the transition state of the gas-phase protolysis TaH3Cp2 + CH3SH → TaH2(CH3S)Cp2 + H2, singlet path
functional: ωB97X-D3(BJ)
magnitude of the imaginary frequency: 339 cm-1
Ta-H distance (additional bond between the two reactants): 2.07 Å
Ta-H Mayer bond order (additional bond between the two reactants): 0.22
total Hirshfeld charge on the first reactant's atoms: 0.19 e

the transition state of the gas-phase ligand exchange Ta(CH3)3Cl2 + SiCl(CH3)3 → Ta(CH3)2Cl3 + Si(CH3)4, singlet path
functional: ωB97X-D3(BJ)
magnitude of the imaginary frequency: 212 cm-1
total Hirshfeld charge on the first reactant's atoms: -0.05 e

activated complex in the gas-phase protolytic reaction between Mo(OH)Cl4 and H2O that yields Mo(OH)2Cl3 and HCl, doublet path
functional: ωB97X-D3(BJ)
magnitude of the imaginary frequency: 579 cm-1
total Hirshfeld charge on the first reactant's atoms: 0.00 e
net spin population on the first reactant's atoms: 1.00

the transition state of the gas-phase ligand exchange TiHCpCl2 + SiH4 → TiH2CpCl + SiH3Cl, singlet path
functional: ωB97X-D3(BJ)
magnitude of the imaginary frequency: 208 cm-1
Ti-Si distance (additional bond between the two reactants): 3.04 Å
Ti-Si Mayer bond order (additional bond between the two reactants): 0.25
total Hirshfeld charge on the first reactant's atoms: 0.05 e

WOF4 + Si2Cl6 → WO(SiCl3)F3 + SiCl3F silylation transition state in the gas phase, singlet path
functional: ωB97X-D3(BJ)
magnitude of the imaginary frequency: 129 cm-1
W-Cl distance (additional bond between the two reactants): 2.71 Å
W-Cl Mayer bond order (additional bond between the two reactants): 0.35
total Hirshfeld charge on the first reactant's atoms: 0.10 e

the transition state of the gas-phase protolysis Ti(CH3CH(CH3)O)4 + HCOOH → Ti(CH3CH(CH3)O)3(HCOO) + CH3CH(CH3)OH, singlet path
functional: ωB97X-D3(BJ)
magnitude of the imaginary frequency: 258 cm-1
total Hirshfeld charge on the first reactant's atoms: 0.04 e

transition state of the gas-phase abstraction Cu(dmap)2 + CH3 → Cu(CH3N(CH3)CH2C(CH3)O)(dmap) + CH4, singlet path; dmap: 1-dimethylamino-2-propoxide
functional: ωB97X-D3(BJ)
remark: spin-contaminated
magnitude of the imaginary frequency: 1079 cm-1
total Hirshfeld charge on the first reactant's atoms: 0.06 e
magnitude of the net spin population on the first reactant's atoms: 0.60

transition state of the gas-phase ligand exchange Ir(hfac)(CO)2 + AlCl3 → IrCl(CO)2 + Al(hfac)Cl2, singlet path, step 2 of 2; hfac: hexafluoroacetylacetonate
functional: ωB97X-D3(BJ)
magnitude of the imaginary frequency: 102 cm-1
Ir-Cl distance (additional bond between the two reactants): 2.84 Å
Ir-Cl Mayer bond order (additional bond between the two reactants): 0.17
total Hirshfeld charge on the first reactant's atoms: 0.13 e